DFT results

1. SrRuSi (P4/nmm): r2SCAN E_f -0.65 eV atom⁻¹
2. Ba6IrAg2Au (P21/c), 193Ir Mössbauer spectrum: r2SCAN isomer shift (IS) at the Ir site relative to Ir metal 3.28 mm/s
3. Ir3AuBi8 (R-3): r²SCAN+rVV10 ⟨ε_2^inter⟩ (800–2500 nm) 34
4. Y4CuIn3 (P4/mmm): r2SCAN first-neighbor distance r(Y–Cu) 3.01 Å, first-neighbor distance r(Y–In) 3.27 Å
5. Fe2CrTi3(PO4)6 (P1): r²SCAN+U shifted to the HSE06 gap calculated absorption onset energy minus bandgap 0.00 eV, optical absorption edge at 10 μm⁻¹ (direct transitions only) 1.56 eV, α_dir(589 nm) 0.00 per μm, limiting efficiency of a 0.5-micrometre-thick solar cell based on the direct absorption spectrum 13.7 %
6. Ag4Zn2Ga (Cmmm): r2SCAN average Bader volume per Ag atom 19.2 Å³, average Bader volume per Zn atom 13.5 Å³, average Bader volume per Ga atom 15.2 Å³
7. MoCrAl (I4mm): r2SCAN R(450 nm) 51 %, R(550 nm) 57 %, R(633 nm) 55 %, R(650 nm) 55 %
8. Ca2YRh9 (R-3m): r2SCAN orbital-resolved DOS at E_F for Ca 3d (eV⁻¹ per Ca atom) 0.14, orbital-resolved DOS at E_F for Y 4d (eV⁻¹ per Y atom) 0.32, orbital-resolved DOS at E_F for Rh 4d (eV⁻¹ per Rh atom) 1.03
9. Sc10Ge3Te3 (P-62m): r2SCAN worst-axis resistivity scaling figure of merit ρ_0 × λ 41.3 ×10⁻¹⁶ Ω m², transport spin polarization P_t 57 %
10. TaPd6Cu (P4/mmm): r2SCAN atomic volume 14.7 A^3/atom
11. NaCa2PuBr8 (P2/m): HSE06 calculated E_g (direct) 3.43 eV
12. Cs2Mo5O16 (C2/c): r2SCAN electron effective mass for density of states calculations 7.7 mₑ, electron effective density of states (Nc) at 300 K 5.4e+20 per cm³, gap to the next-higher conduction band 0.00 eV, hole eff. mass 5.8 mₑ, density of states effective mass of holes 9.6 mₑ, effective valence band density of states (300 K) 7.5e+20 per cm³